Calculated properties

- B19 CdAu (Pmma): HSE06 calculated energy gap 0.0 eV
- CuAuIn4 (P4/mmm): r2SCAN+D3(BJ) DOS near EF (about ±0.4 eV) 0.297 states/eV per atom
- Ga4Sb3As (R3m): r2SCAN softest optical mode frequency at q = 0 (negative if unstable) 40.41 1/cm, average lattice thermal conductivity at 300 K 20.76 W/m-K, phonon thermal conductivity κph in the plane normal to c at 300 K 21.82 W/m-K, average lattice thermal conductivity of the isotopically pure crystal at 300 K 21.19 W/m-K; vs measured: GaAs0.25Sb0.75 (alloy, F-43m): thermal conductivity = 0.058 W/(cm K), or 5.8 W/(m K) (ceramic, 300 K, total, hot pressed)
- In2Se2BrI (Cm): rVV10 (remark: doubtful: it relaxed to a cell whose proportions differ from the given one's by over 8%) K0 20 GPa
- BaRh6Si4 (P-6m2): BLYP DOS near EF (about ±0.4 eV) 0.412 states/eV per atom
- Al2Se5 (I4/m), -1% [100] uniaxial strain: GW (G0W0@HSE06) calculated smallest direct gap 2.962 eV
- ZnAl2TiO6 (R3): LDA+U hole effective mass (harmonic mean over directions) 1.841 m_e, modulus of rigidity (Hill average) 108.2 GPa, aggregate Young's modulus Y (VRH) 280.4 GPa, elastic modulus C11 420.8 GPa, elastic modulus C12 189.6 GPa, elastic modulus C13 127.1 GPa
- Rb2CaThO4 (P2/m): DD-r2SCANH+SOC calculated smallest direct gap 5.991 eV